mBEEF run on HfMnCu2S4 in No. 42 (remark: doubtful: it includes the strain energy of another functional's geometry) finished: formation energy = -0.92 eV/atom